{"compound": "bare Ru(0001) surface", "system": "tris(tert-butoxy)(hydroxy)silane adsorbed on a full inhibitor layer of aniline (bound by aniline → C6H6N* + ½ H2; 1.9 per nm²), 1.57 nm² cell, gas at 10 Pa", "method": "transition-state theory on optB88-vdW//r²SCAN+rVV10", "remark": "not checked against measurements; with estimated vibrations", "log10 of the fractional coverage of physisorbed or chemisorbed intact molecules in equilibrium with the gas at 250 °C, not counting reactions": -0.3}